Compound	Symmetry	System	Functional	DOS near EF (about ±0.4 eV) [states/eV per atom]
ordered YSn0.5Ge0.5	Amm2	(3+3) SL	HSE06	0.421
CuNiAlB2	Cmmm	1 + 1 superlattice	SCAN	0.260